First-principles data

1. amorphous InGaZnO4, In atom (bonded to 6 O; 2.94 Å from the defect) at interstitial H (charge -1; as H on metal; nearest metals Ga at 1.8 Å, In at 2.0 Å, Ga at 2.9 Å, In at 2.9 Å and In at 3.0 Å): LAK on r2SCAN geometries (remark: such values missed their lab check, which had only other elements; a learned potential made the glass; usually not the lowest form at this charge; the sign means little, as η is near 1) quadrupole coupling C_Q of ¹¹⁵In -134 MHz
2. polar orthorhombic (Pca21) ZrO2 with Y on 6.25% of the cation sites and compensating vacancies on 1.56% of the O sites, (001) film at -2% biaxial strain, one quasi-random Zr30Y2O63 cell: HSE06 on r2SCAN+rVV10 geometries (remark: not checked against measurements) calculated band gap (counting any defect levels) 4.85 eV
3. CuAl2 [I4/mcm], randomly placed interstitial N atoms, 6.2 per 100 lattice sites: LDA on PBEsol geometries density of states at the Fermi level 0.29 states/(eV atom)
4. polar o-phase HfO2 with Si on 6.25% of cation sites, the dopants occupying neighbouring cation planes one after another, perpendicular to the Pca2_1 c axis, zero stress, Hf30Si2O64 supercell, homogeneous switching with the polar and spacer layers exchanging roles: PBEsol (remark: not checked against measurements) energy of the reversed state relative to the start, with the dopants left in place -14.0 meV per formula unit, spontaneous polarization (half the charge switched along c) 46.4 μC/cm²
5. HfCl4 adsorbed on Si(100)-(2×1), with one F on each dimer atom, coverage 0.85 per nm², intact: r2SCAN+rVV10 (remark: not checked against measurements; at best metastable, as a reacted form is lower in r2SCAN+rVV10) adsorption energy (negative if bound) -0.64 eV
6. CO(a) → C(a) + O(a) over the Co/Si-terminated CoSi2(110) facet: rev-vdW-DF2 (remark: a much lower path may exist) C-O distance in the transition state (breaking bond) 1.78 Å, magnitude of the transition state's imaginary frequency (rigid slab) 436 cm-1, net Bader charge on the adsorbate in the transition state -2.08 e, zero-point correction to the forward barrier -0.07 eV
7. the gas-phase reaction [In(OEt)3]2 → 2 In(OEt)3: ωB97M(2)//PBE0-D3(BJ) (remark: not checked against measurements) dissociation enthalpy at 298 K 232.4 kJ/mol
8. Si40C44H60 model of a-SiC:H at 42 at% H, reaction Si-Si + NH3 → Si-NH2 + H-Si of one molecule with one Si-Si bond, at one 2.47 Å bond picked for a low transition state, with the attacked Si bonded to 3 C and 1 Si, and the leaving Si to 3 C and 1 Si at angles of 101°, 110° and 119° to the bond, in the product: r2SCAN+rVV10 (remark: the glass is a bond-switching model) distance from the attacked Si to the leaving Si 3.58 Å, distance from the attacked Si to the molecule's N 1.71 Å, distance from the molecule's N to the transferred H 2.15 Å, distance from the leaving Si to the transferred H 1.47 Å
9. a-SiO2 (4.1 OH/nm²), reaction OH* + MeSH → SMe* + H2O (MeSH = methanethiol), 1.45 nm² surface unit cell, gas-phase pressure of 10 Pa: transition-state theory on rev-vdW-DF2//r2SCAN+rVV10 (remark: this method missed its lab check on sticking probabilities; one patch of a glass that a learned potential made; the reference surface relaxed to a lower form; the slab has a lower form) log10 of the reverse rate constant in s⁻¹ (250 °C) 5.1, log10 of the reaction probability per collision (250 °C) -15.0
10. amorphous In2O3, O atom (bonded to 4 In; 3.48 Å from the defect) at interstitial H (charge -1; as a hydroxyl; nearest metals In at 2.9 Å, In at 2.9 Å, In at 2.9 Å, In at 3.0 Å and In at 3.0 Å): HSE06 on r2SCAN geometries (remark: such values missed their lab check; a learned potential made the glass; it may ionize in a larger cell; metals trap two of the electrons, and in HSE06 such forms are almost never as stable as charge +1; includes a lasting rearrangement of the glass) quadrupole coupling C_Q of ¹⁷O -2.05 MHz
11. aqueous-phase [MnCl2(H2O)4]+, oct., mult. = 5: ωB97M-V/SMD//B3LYP-D4 with no outer waters intrinsic atomic orbital charge on Mn 1.57 e, mean intrinsic atomic orbital charge per Cl ligand -0.54 e, mean intrinsic atomic orbital charge per water ligand 0.13 e, intrinsic atomic orbital charge on the most positive H 0.442 e, spin population on Mn 3.96
12. gas-phase dissociative electron attachment e⁻ + V(O)Me2 → V(O)Me + CH3⁻: CCSD(T)//ωB97X-D3(BJ) (remark: not checked against measurements; some of this molecule's thresholds have a large triples correction) thermochemical threshold energy at 0 K 2.63 eV
13. the gas-phase reaction SiCl3(OiPr) → SiHCl3 + Me2CO: PBE0-D3(BJ) (remark: not checked against measurements) activation enthalpy at 298 K (one step) 275.6 kJ/mol, activation entropy at 298 K and 1 bar (one step) -7 J/(mol K)
14. monoclinic gallium oxide, Be–Zn complex (Be_Ga–Zn_Ga), charge -1, at a 4-fold site of Ga and a 6-fold site of Ga, C1 symmetry, atom: the defect's Be, with 4 O as neighbours: r2SCAN on-site force constant (stiffest axis, with all other atoms held) 15.8 eV/Å², on-site force constant (middle axis, with all other atoms held) 11.7 eV/Å², on-site force constant (softest axis, with all other atoms held) 7.06 eV/Å²
15. Ru(0001) (clean surface), intact adsorbed W(CO)6, adsorbed at an areal density of 0.99/nm²: r2SCAN on r2SCAN+rVV10 geometries (remark: at best metastable, as a reacted form is lower) work function with the adsorbate 5.31 eV
16. a single Cu adatom on Mo(110) with In in a quarter of its top layer: transition-state theory on PBEsol with r2SCAN+rVV10's prefactor (remark: not checked against measurements; the added element's arrangement is assumed) rate per path of hopping in the easiest direction (25 °C) 0.81 s⁻¹, rate per path of hopping in the easiest direction (100 °C) 280 s⁻¹, rate per path of hopping in the easiest direction (250 °C) 210000 s⁻¹, rate per path of hopping in the easiest direction (400 °C) 8.4e+06 s⁻¹